DFT results

- Li$_{2}$Ge$_{3}$ON$_{4}$ [Cm, monoclinic]: r2SCAN+rVV10 with independent particles and HSE06's gap IPA optical dielectric constant 4.28, V-number 30.4, polarization-dependent absorption edge shift 1.27 eV, theoretical maximum solar cell efficiency for a film 500 nm thick 1.5 %, absorption coefficient at 589 nm 0.00 per μm
- beryllium palladium sulfide (BePdS$_{2}$) [P-4m2, tetragonal]: HSE calculated E$_{g}$^dir 1.43 eV
- CsCl-type FeTi: isotropic Eliashberg theory in r2SCAN T$_{c}$ obtained from the isotropic Eliashberg equations with the r²SCAN functional 0.0 K
- BiTeO$_{3}$F [P2$_{1}$/m, monoclinic]: r²SCAN mean atomic volume 18.7 Å^3/atom